1. isolated Ar⁰–As⁰ atom pair, energetically most favorable electronic state identified: scalar-relativistic r2SCAN highest occupied orbital energy (0.5 Å apart) -3.33 eV, highest occupied orbital energy (0.6 Å apart) -3.52 eV, highest occupied orbital energy (0.7 Å apart) -3.19 eV, highest occupied orbital energy (0.8 Å apart) -2.54 eV, highest occupied orbital energy (0.9 Å apart) -2.94 eV, highest occupied orbital energy (1 Å apart) -3.01 eV